Calculated properties

organosilicate glass (SiCOH) with CH3/Si = 1 (Si22C22O33H66 model), reaction Si-O + H2S → Si-SH + H-O of one molecule with one Si-O bond, for one representative 1.61 Å Si–O bond, attacked Si coordinated by 3 O and 1 C, leaving O by 2 Si, Si–O–Si angle 149° by r²SCAN+rVV10 (remark: barely checked against measurements; the glass is a bond-switching model; probably about 0.2 eV too low, to judge by coupled cluster on molecules; a higher saddle may lie on the way) → ΔE‡ (relative to the separated gas molecule and glass) 1.79 eV, activation barrier ΔE‡ referenced to the molecule's most stable precursor state at the bond 2.21 eV
Si(111) with one F bonded to every outermost Si atom, etch step F2(g) → F (on a further Si) + F (on its neighbour Si and a further Si), with the surface's Si-Si parted (the first reaction of F2 near the Si-Si back bond of (*Si)3SiF), surface unit cell of 1.15 nm² by HSE06-D3(BJ)//r²SCAN+rVV10 (remark: r2SCAN+rVV10 missed its lab check on barriers; a structure isn't fully relaxed; another bond may react more easily) → relative energy of the transition state, with the separated reactants as zero 0.35 eV